DFT results

| compound | symmetry | system | method | remark | result |
|---|---|---|---|---|---|
| wurtzite GaN | - | point defect Cl_N, ground-state configuration in each charge state | r2SCAN | not checked against measurements | relaxation volume (charge +2, Fermi level at the valence band top) 15.0 Å³; relaxation volume (charge +2, Fermi level at the conduction band bottom) 26.5 Å³; slope of the formation energy with tensile biaxial strain in the (001) plane (charge +2, Fermi level at the valence band top) -344 meV/%; slope of the formation energy with tensile strain under uniaxial stress along [100] (charge +2, Fermi level at the valence band top) -116 meV/% |
| bare (111) face of copper | - | tetrakis(dimethylamido)hafnium adsorbed on a full inhibitor layer of butylamine (bound by BuNH2 → C4H10N* + ½ H2; 6.1 per nm²), less one molecule per cell,, 1.48 nm² surface unit cell, gas-phase pressure of 10 Pa | transition-state theory on optB88-vdW//r²SCAN+rVV10 | not checked against measurements; with estimated vibrations | log10 of the equilibrium fractional coverage by the intact molecule, ignoring reactions (250 °C) -7.8 |
| SiH₃SiHSiH₃(a) → SiH₃SiH(a) + SiH₃(a) at the Si-terminated Mo₃Si(110) surface | - | - | RPBE//rev-vdW-DF2 | not checked against measurements; an adsorbate has partly split | reaction energy (each species adsorbed separately) -0.60 eV |
| non-crystalline In–Ga–Zn oxide with [In]:[Ga]:[Zn] = 3:1:2 | - | O atom (bonded to 2 In and 1 Zn; 3.18 Å from the defect) at interstitial H (charge -1; as H on metal; nearest metals Zn at 1.7 Å, Zn at 1.7 Å, In at 3.0 Å, In at 3.2 Å and Ga at 3.3 Å) | LAK on r²SCAN geometries | such values missed their lab check; a learned potential made the glass; the structure isn't a minimum in HSE06; usually not the lowest form at this charge; includes a lasting rearrangement of the glass | quadrupole coupling C_Q of ¹⁷O 3.65 MHz |
| cubic TaC | No. 225 | point defect Hᵢ, lowest-energy site, H coordinated by 1 C, relative to gas-phase H₂ | RPBE on rescaled r²SCAN geometries | not checked against measurements | solution energy (without zero-point energy) 2.27 eV; solution energy (with zero-point energy from r2SCAN) 2.43 eV |
| orthorhombic Si₂CN₄ | No. 41 | point defect Mgᵢ | r²SCAN with HSE06 band edges | a lower state may be missing; the carriers may be the host's own; the host's gap may be too narrow | transition level above valence band (+2/+1) 3.03 eV; transition level below conduction band (+2/+1) 2.74 eV |
| elementary step IrF₅* → IrF₄* + F* at the Al/Ir-terminated (110) surface of IrAl | - | - | optB88-vdW//rev-vdW-DF2 | this method puts whole depositions too far uphill | reaction energy (each species adsorbed separately) -1.30 eV |
| the gas-phase reaction Hf(CH3O)3Cp + SiH3NHSiH3 → Hf(N(SiH3)2)(CH3O)2Cp + CH3OH | - | second reactant: a molecular model of an imide bridge; surface modeled: silicon nitride | ωB97X-D3(BJ) | - | Hf-N distance (new bond in the first product) 2.08 Å; Hf-N Mayer bond order (new bond in the first product) 0.83; Hirshfeld charge on the Hf in the first product 0.71 e; H-O distance (new bond in the second product) 0.96 Å; H-O Mayer bond order (new bond in the second product) 0.98 |